Calculated properties

According to PBEsol on rescaled r²SCAN geometries, interstitial N paired with Si substituting for Mo in Mo (Im-3m, No. 229) (pair at 2.72 Å in a cell of 108 lattice sites, no bridging host atoms, 5 Mo in the first shell of N) (remark: not checked against measurements; the interaction reaches far, so further shells and periodic images may matter) has a binding energy (positive if they attract) of -0.348 eV.
At the PBEsol on rescaled r²SCAN geometries level, the Si_Cu–Ti_Cu defect pair in Cu (Fm-3m, No. 225) (supercell of 108 sites, pair distance 4.43 Å, ideal sites 4.37 Å apart, 2 shared host neighbours) (remark: the same calculation in r2SCAN missed its lab check on indium's pairs in Cu and Ag) shows a binding energy (positive if they attract) of 0.001 eV.